Computed values

## Al1 Sb1 Sr2 Te5 (Cmc21, #36)
r²SCAN+rVV10 and r²SCAN results
elastic constant (C11): 75.2 GPa
elastic constant (C12): 19.6 GPa
elastic constant (C13): 28.8 GPa
elastic constant (C22): 50.0 GPa
elastic constant (C23): 30.4 GPa
elastic constant (C33): 47.5 GPa

## AlZrSbO6 (P42nm)
r2SCAN meta-GGA results
elastic constant (C11): 289 GPa
elastic constant (C12): 178 GPa
elastic constant (C13): 144 GPa
elastic constant (C33): 458 GPa
elastic constant (C44): 112 GPa
elastic constant (C66): 208 GPa

## Hg1 Te3 Zn2 (Cc, #9)
r²SCAN+rVV10 and r²SCAN results
elastic constant (C44): 17.8 GPa
elastic constant (C55): 17.6 GPa
elastic constant (C66): 23.2 GPa
elastic constant (C15): 7.5 GPa
elastic constant (C25): -7.3 GPa
elastic constant (C35): 0.3 GPa

## Mg1 Nb3 O8 (Cm, #8)
PBEsol+U results
elastic constant (C46): 4.0 GPa

## Cl1 Nb1 O8 Pb2 Se2 (P21, #4)
r2SCAN meta-GGA results
elastic constant (C46): 10.0 GPa

## B3 Ca4 Ho1 O10 (Cm, #8)
r2SCAN meta-GGA results
elastic constant (C11): 184 GPa
elastic constant (C12): 72.1 GPa
elastic constant (C13): 85.9 GPa
elastic constant (C22): 188 GPa
elastic constant (C23): 72.5 GPa
elastic constant (C33): 171 GPa

## Cd1 Cu2 Ge1 S2 Se2 (C2, #5)
r2SCAN meta-GGA results
elastic constant (C11): 104 GPa
elastic constant (C12): 59.5 GPa
elastic constant (C13): 44.7 GPa
elastic constant (C22): 95.0 GPa
elastic constant (C23): 61.1 GPa
elastic constant (C33): 106 GPa

## Mg2 N4 Sr1 W1 (Pmn21, #31)
r2SCAN meta-GGA results
elastic constant (C11): 193 GPa
elastic constant (C12): 110 GPa
elastic constant (C13): 93.5 GPa
elastic constant (C22): 128 GPa
elastic constant (C23): 52.9 GPa
elastic constant (C33): 177 GPa